| Compound | Case | Theory | pre-kick H-O surface-attachment bond length [Å] | Bader charge on the kicked H atom before the kick [e] | Mean Bader charge on the bonded O neighbors before the kick [e] |
|---|---|---|---|---|---|
| Si(111), with one OH on each top Si atom | recoil ejection of H from the surface, H knocked outward at 0° to the surface normal, starting 0.01 Å below the highest atom, 1 H-O bond to the substrate, 1.15 nm² supercell at 0 K | DFT (r2SCAN) | 0.97 | 0.65 | -1.46 |
| Si0.5Ge0.5(100), with OH on each dimer's Si and H on its Ge, on alternate sides of the row | recoil ejection of H from the surface, T = 0 K, cell area A = 1.22 nm², outward recoil ⊥ surface, outermost H bound to 1 surface O | DFT (r2SCAN) | 0.96 | 0.66 | -1.46 |